Compound & Symmetry & System & expt. & Theory & Remark & Calculated smallest valence-to-conduction band gap at the same k-point [eV] \\
\hline
Ca2MgWO6 & P21/c & (010) surface, 11.1 Å film & - & GAM & - & 2.400 \\
Sr$_2$AgBi & Fm-3m & - & - & HSE12s & doubtful: the gap is so narrow that the bands may be crossed or inverted & 0.052 \\
ordered HfS$_{1.5}$Se$_{0.5}$ & P-3m1 & - & - & r2SCAN+rVV10 & - & 1.184 \\
Na$_2$PtTe$_2$ & Cmc2$_1$ & - & - & HSE12s & - & 2.053 \\
Ag$_2$AuVS$_4$ (100) surface & I-42m & 8.3 Å film & - & DFT-HSE06 & - & 0.833 \\
ordered HfSe$_{1.2}$Te$_{0.8}$ & Cm & sheet, 2 layers & - & HSE12s & - & 0.391 \\
ThOI$_2$ & R3m & sheet, 2 layers & - & HSE12 & - & 2.800 \\
Ca$_4$MgTe$_5$ (11-20) surface & R-3m & 8.8 Å film & - & DFT-HSE06 & - & 2.510 \\
tetragonal CsAuBr3 perovskite & I4/mmm & - & optical gap = 1.6 eV (distorted perovskite, optical reflectivity) & HSE06@PBE & - & 1.077 \\
Ba$_2$YO$_3$F (100) surface & P4/nmm & 10.8 Å film & - & HSE12s & - & 3.609 \\
CsRbHOCl & Cm & - & - & DFT-HSE06 & - & 4.757 \\
CsBr$_3$ & R-3m & - & - & DFT-r2SCAN & - & 2.509 \\
ordered Mg$_{0.4}$Zn$_{0.6}$Se (100) surface & I-4m2 & 8.1 Å film & - & DFT-HSE06 & - & 3.151 \\
AgInGeO4 & I-4 & (100) surface, 13.5 Å film & - & DFT (LDA) & - & 0.807 \\
Pb$_2$HgF$_6$ (110) surface & Immm & 10.0 Å film & - & DFT-HSE06 & - & 4.474 \\
YNbN$_2$O (010) surface & Pmc2$_1$ & 18.5 Å film & - & DFT-HSE06 & - & 3.284 \\